| Compound | Space group | System | Theory | Remark | Result |
|---|---|---|---|---|---|
| Ba3SrTi4O12 | I4mm, no. 107 | - | DFT-r2SCAN | - | volume 12.7 Å^3/atom |
| In2SeS | Pmn21, no. 31 | - | DFT-HSE06 | - | calculated smallest direct band-gap energy Eg,dir 2.13 eV; bandgap calculated with spin–orbit coupling (SOC) 1.53 eV |
| Sr2Rh3Ge | R-3m, no. 166 | - | DFT-r2SCAN | - | shear modulus 45 GPa; Young modulus 118 GPa |
| La2InO2 | I4/mmm, no. 139 | - | DFT-r2SCAN | - | density 5.91 g cm⁻³; energy relative to competing phases 24 meV/atom |
| RhPt2 | Immm | no spin | DFT-r2SCAN | - | density 18.48 g cm⁻³; E_coh per atom 5.61 eV per atom; electronic DOS g(EF) 1.897 per eV per atom |
| Ag8Cd3Ge4TaTe12Se4(20-1) slab | Cm, no. 8 | - | r2SCAN+rVV10 | - | E_surf 0.34 J m-2 |
| Heusler Rh2MnSn | Fm-3m, no. 225 | - | DFT-r2SCAN | - | shear modulus 69 GPa; Young modulus 185 GPa |
| PdIn2(111) slab | Fm-3m, no. 225 | - | r2SCAN+rVV10 | - | work function 4.23 eV |
| CaTeO3(100) slab | P21, no. 4 | - | DFT-r2SCAN | - | electron affinity χ from a semilocal functional 2.51 eV; ionization energy (IE) calculated with a semilocal XC functional 6.10 eV |
| Nb2W3Mo4(11-21) slab | P-3m1, no. 164 | - | DFT-r2SCAN | - | E_surf 3.43 J m-2 |
| BiGa32Al15O72 | P3, no. 143 | - | DFT-r2SCAN | - | volume 9.4 Å^3/atom |
| Rb16Fe15PdF48 | Fmmm, no. 69 | - | r2SCAN+U | - | density 4.56 g cm⁻³; energy relative to competing phases 23 meV/atom |
| V5GeSi2 | Fmmm, no. 69 | - | DFT-r2SCAN | the magnetic order is undecided | maximum local magnetic moment 0.36 μB; saturation magnetic polarisation Js 0.00 T; magnitude of the spin polarization at the Fermi level 0.00 %; energy of the lowest non-ferromagnetic order relative to the ferromagnetic state -1 meV per magnetic atom |
| HfTaB2 | Amm2 | - | DFT-r2SCAN | - | density 13.19 g cm⁻³; energy relative to competing phases 10 meV/atom; E_coh per atom 7.51 eV per atom; electronic DOS g(EF) 0.30 per eV per atom |
| Mn2B3 | Cmcm, no. 63 | no spin | DFT-r2SCAN | - | formation energy per atom -0.11 eV per atom |
| CoTe2 | P-3m1 | (0001) surface, no spin | r2SCAN+rVV10 | - | E_surf 0.35 J m-2 |